Calculated properties

formula; symmetry; system; functional; result
CrKSSe; R3m; -; PET-OMat-S (machine-learned potential); min. optical phonon freq. at Γ (imag. as negative) 101.8 cm⁻¹
cuprite-type silver oxide; -; (001) in-plane biaxial strain of -0.8%; MACE-MPA-0+D3(BJ) (machine-learned potential); min. optical phonon freq. at Γ (imag. as negative) 25.78 cm⁻¹
Ga2AsBr; R3m; +1% biaxial strain in the (0001) plane; rev-vdW-DF2; min. optical phonon freq. at Γ (imag. as negative) 35.70 cm⁻¹
WNb; Cmmm; -; optB88-vdW; min. optical phonon freq. at Γ (imag. as negative) 161.9 cm⁻¹
Si2C3; I-4m2; uniaxial strain ε = +1.2% along [001]; PBEsol; min. optical phonon freq. at Γ (imag. as negative) 221.4 cm⁻¹
CuCaSi; P-62m; -; PBEsol; min. optical phonon freq. at Γ (imag. as negative) 102.6 cm⁻¹
Ba3ZrSn2O9; P4/mmm; +1.2% biaxial strain in the (001) plane; PBE; "min. optical phonon freq. at Γ (imag. as negative) 66.53 cm⁻¹; average high-frequency dielectric constant 4.918; long-wavelength refractive index n∞ averaged over polarisation directions 2.218"
cubic Laves phase lanthanum dialuminide; -; at 4.5 gigapascals; r2SCAN; min. optical phonon freq. at Γ (imag. as negative) 113.7 cm⁻¹
ZnO (zinc oxide); P63mc; -; SevenNet-l3i5 (machine-learned potential); min. optical phonon freq. at Γ (imag. as negative) 65.74 cm⁻¹
Si2CGe; P3m1; uniaxial strain ε = -2.4% along [0001]; r2SCAN; min. optical phonon freq. at Γ (imag. as negative) 103.5 cm⁻¹
AlBN2; Cm; +0.8% biaxial strain in the (100) plane; PBEsol; "min. optical phonon freq. at Γ (imag. as negative) 241.9 cm⁻¹; average high-frequency dielectric constant 5.018"
Sn8AuAg; C222; -; PET-OMat-S (machine-learned potential); min. optical phonon freq. at Γ (imag. as negative) 21.35 cm⁻¹